| Compound | Space group | System | Theory | Remark | Result |
|---|---|---|---|---|---|
| Pb2SiGeO8 | Pm | - | DFT-r2SCAN | doubtful: it includes the strain energy of another functional's geometry | formation energy -1.54 eV per atom |
| ordered Ti0.5Zr0.5O2 | P-4m2 | - | DFT-PBE | - | volume 10.9 Å³ per atom |
| wurtzite Si0.5Ge0.5 | - | - | GFN1-xTB (tight binding) | - | volume 23.2 Å³ per atom |
| cesium silver titanium fluoride Cs2AgTiF6 | Fm-3m | P = 3 GPa | DFT (LDA) | - | largest spin moment on one atom 0.876 μB |
| Mn3Co3AsP2 | P-62m | +6.75% [1-100]/[11-20] shear strain | DFT-PBE | - | density of states at the Fermi level 0.463 states/eV per atom; spin polarisation near the Fermi level -40.84 %; largest spin moment on one atom 2.908 μB; energy relative to the unstrained cell 14.91 meV/atom; shear stress 5.932 GPa |
| Sn5S4Se | Immm | - | DFT (LDA) | - | volume 23.6 Å³ per atom |
| copper oxide CuO | - | ultrathin sheet | DFT-PBEsol | doubtful: a missing or small moment may come from starting with too little spin, or none | density of states within about 0.2 eV of the Fermi level 0.454 states/eV per atom |
| NaInSnO4 | Pmc21 | on the lattice of CuInSnO4 | HSEsol | - | calculated band gap 3.22 eV |
| cesium lead arsenide CsPb4As3 | P4/mmm | - | PET-MAD-S 1.6 (machine-learned potential) | doubtful: it relaxed to a cell whose proportions differ from the given one's by over 8% | formation energy -0.12 eV per atom |
| yttrium nickel germanide YNi2Ge2 | I4/mmm | - | DFT-PBEsol | - | calculated band gap 0.00 eV |
| LuBi2O4Cl | P4/mmm | -1.5% biaxial strain in (001), no Poisson relaxation | HSE06@PBE | - | calculated smallest direct gap 3.037 eV |
| scandium indium gallium oxide ScIn2GaO6 | R3 | uniaxially strained by +2% along [1-100], zero transverse strain | DFT-PBEsol | doubtful | hole mass (harmonic mean over directions) 1.973 m_e |
| lead molybdenum oxide PbMoO3 | Pm-3m | P = 20 GPa | PET-OMAD-S (machine-learned potential) | - | volume 11.6 Å³ per atom |
| CoAs6Te2 | P-62m | - | DFT-PBE | - | formation energy 0.24 eV per atom |
| Cs3BiSbI9 | P3m1 | - | PET-OMat-S (machine-learned potential) | - | formation energy -1.07 eV per atom |
| SnCSiO6 | P2 | - | SevenNet-l3i5 (machine-learned potential) | - | lowest optical phonon at the zone centre (negative if imaginary) -156.4 cm⁻¹ |